Calculations on the band of the C-H stretch of CH3 bonded to N (mixed with the antisymmetric C-H stretch of CH3 bonded to C; the higher in wavenumber of 2 such; 2 modes per cell) at the reacting site after the step N-H* + Hf(NEtMe)4 → N-Hf(NEtMe)3* + HNEtMe on (101) surface of α-cristobalite SiO$_{2}$ with 4.9 NH$_{2}$ groups per nm² (1.6 nm² cell) with r2SCAN+rVV10 (remark: not checked against measurements; one of several forms of this termination; the product may have lower forms) yield a surface-normal component of the infrared intensity per cell of 5.2 km/mol.

Calculations on the band of the umbrella of BH3 bonded to Si (one mode per cell) at the reacting site after the step B2H6(g) → BH3* + BH3(g) (at an adatom and the nearest rest atom (bare Si and bare Si)) on clean Si(111)-2×2 with adatoms (1.5 nm² cell) with r2SCAN+rVV10 (remark: not checked against measurements; this method's intensities are noisy on Si and Ge, and weak ones by twofold or more; the product may have lower forms) yield a surface-normal component of the infrared intensity per cell of 37 km/mol.